First-principles data

Q: What does RPBE on r2SCAN geometries give for hafnium diffusion via vacancies in TiSi2 (#70) (Ti-site species + V_Ti pair, cell setting a < b < c, chemical-potential range cut off by elemental precipitation or spontaneous vacancies, stability against other compounds not imposed) (remark: the same calculation in r2SCAN missed its lab check; an upper bound; diffusion in real samples may be far faster)?
A: The E_a for diffusion, equilibrium c_v, Ti-rich is 7.46 eV and the E_a for diffusion, equilibrium c_v, Si-rich is 5.91 eV.

Q: What does PBE0-D3(BJ) give for the gas-phase reaction Be(OtBu)2 → Be(OH)(OtBu) + Me2C=CH2 (remark: not checked against measurements)?
A: The enthalpy change of the reaction at 298 K is 64.2 kJ mol⁻¹ and the entropy of reaction at 298 K and 1 bar is 190 J/(mol K).

Q: What does r2SCAN+rVV10 give for the etch step (*O)SiF3 + HF(g) → *OH + SiF4(g) (HF breaking the last Si-O back bond; once the site has reacted with 2 HF) on low-cristobalite SiO2(101) surface with 4.9 F per 100 Å² (simulation box with 1.63 nm² in-plane area)?
A: The zero-point contribution to the activation barrier measured from the adsorbed reactant is -0.07 eV, the vibrational zero-point correction to the saddle-point energy relative to the infinitely separated reactants is 0.00 eV, the ZPE correction to E_ads (before reaction) is 0.08 eV and the ZPE correction to the reaction energy (separated reactants → separated products) is 0.07 eV.

Q: What does r2SCAN meta-GGA give for a Zn atom (bonded to 3 O; to 4 O without the defect; 2.67 Å from the defect) at an O vacancy holding two H (charge +2; as one H on metal and a hydroxyl; the missing O was bonded to 2 In and 2 Zn; nearest metals In at 2.0 Å, Zn at 2.2 Å, In at 2.4 Å, Zn at 2.7 Å and Zn at 3.1 Å) in amorphous phase of In-Ga-Zn-O with 3:1:1 cation stoichiometry (remark: not checked against measurements; a learned potential made the glass; without the cell's charged background, about 0.2 eV higher per unit of positive charge; with the core hole its sign may differ)?
A: The Zn 1s binding energy shift in the initial-state approximation, relative to the Zn mean in the pristine film is 0.73 eV and the initial-state Zn 1s core-level shift (CLS) from the same atom's binding energy in the pristine structure is 0.81 eV.